| Crystal | Case | Theory | Remark | Result |
|---|---|---|---|---|
| pristine TiN(100) | reaction Ru(EtCp)2 → C14H17Ru* + H* (by C-H scission, on the surface's metal atoms; Ru(EtCp)2 = bis(ethylcyclopentadienyl)ruthenium) at a full inhibitor layer of hexafluoroacetylacetone (enol) (bound by Hhfac → C5HO2F6* + ½ H2; 2.8 per nm²), slab cell with a surface area of 1.78 nm² | r²SCAN+rVV10 | not checked against measurements; from a constrained structure, not a true saddle; its electronic state is in doubt | transition-state energy (relative to the separated reactants) 2.44 eV; activation barrier (from the adsorbed state) 3.08 eV; shift of the transition-state energy by the inhibitor (inhibited less uninhibited surface, each at its best site) 2.11 eV |
| bare Ru(0001) | reaction [C6H15O3Si]* + Ru(PhEt)(Et-chd) → [C6H15O3Si]Ru(PhEt)* + Et-chd (Ru(PhEt)(Et-chd) = (1-ethyl-1,4-cyclohexadiene)(ethylbenzene)ruthenium) at a full inhibitor layer of trimethoxy(propyl)silane (bound by Si(nPr)(OMe)3 → SiC6H15O3* + ½ H2; 1.9 per nm²), 1.57 nm² cell | rev-vdW-DF2//r²SCAN+rVV10 | not checked against measurements; from a constrained structure, not a true saddle; the products lie above the transition state | transition-state energy (relative to the separated reactants) 1.89 eV |